First-principles data

We ran r²SCAN+rVV10 on the reaction SiHCl3(g) → SiHCl2* + Cl* (dissociative adsorption) at two neighbouring atoms of a step's edge (bare C and bare C) on otherwise H-terminated 4H-SiC(0001) with bilayer steps (A = 2.62 nm² per surface cell) and found that its ZPE(product) − ZPE(separated reactants) is 0.07 eV.

We ran r²SCAN with semicore states on an O atom (bonded to 3 In and 1 Ga at 1.87 to 2.30 Å) in amorphous In-Ga-Zn oxide (In:Ga:Zn = 3:1:1) (defect-free, quenched sample 3) (remark: such values missed their lab check; a learned potential made the glass) and found that its ¹⁷O quadrupole coupling C_Q (eQV_zz/h) is 2.69 MHz.

We ran r²SCAN on H trapped at a vacancy of Mo in Mo3Al (Pm-3n) (remark: not checked against measurements) and found that its log10 of the vacancy-to-host-atom ratio at which half of the hydrogen is trapped at 100 °C is -12.2, its log10 of the vacancy-to-host-atom ratio at which half of the hydrogen is trapped at 400 °C is -6.8 and its log10 of the vacancy-to-host-atom ratio at which half of the hydrogen is trapped at 800 °C is -4.3.

When the reaction Si-O + HF → Si-F + H-O of one molecule with one Si-O bond in non-crystalline SiO$_2$ of normal mass density from a bond-switching simulation (at a single typical bond 1.62 Å long, where the attacked silicon has 4 Si–O bonds and the leaving oxygen has 2 O–Si bonds 157° apart, ahead of the molecule's arrival) is calculated with r²SCAN+rVV10 (remark: the glass is a bond-switching model), the Bader charge on the attacked Si atom is 3.27 e and the Bader charge on the leaving O atom is -1.65 e.